First-principles data

compound; space group; case; functional; remark; result
Ag2AuCo; R3m, No. 160; in the PtAuAg2 lattice; EAM (force field); -; min. optical phonon freq. at Γ (imag. as negative) 38.60 cm-1
HgCd3Sb4As4; R3m, No. 160; (0001) biaxial strain, ε_∥ = +4.5%, ε_⊥ = 0; HSE06 hybrid DFT; doubtful; strain energy 21.41 meV/atom